Calculated properties

With SCAN, we obtain for cubic KNbO3 ([001], [110] shear strain component = +2.25%) an energy relative to the unstrained cell of 2.348 meV/atom and a shear stress of 2.354 GPa.

Calculations on O2Si [C2] (ε_[010] = -3%, uniaxial) with MACE-MPA-0+D3(BJ) (machine-learned potential) yield an energy relative to the unstrained cell of 3.170 meV/atom and a uniaxial stress, positive in tension of -1.903 GPa.

Calculations on Ag3Cu3Sn2 [Pm] (ε_[001] = +1.6%, uniaxial) with PET-OMat-S (machine-learned potential) yield an energy relative to the unstrained cell of 0.624 meV/atom and a uniaxial stress, positive in tension of 0.715 GPa.

Calculations on ordered Hf0.5Zr0.5S2 [P-3m1] (ε_biax = -1.6% in the (0001) plane) with MACE-MPA-0+D3(BJ) (machine-learned potential) yield an energy relative to the unstrained cell of 6.550 meV/atom and a mean in-plane stress, positive in tension of -3.086 GPa.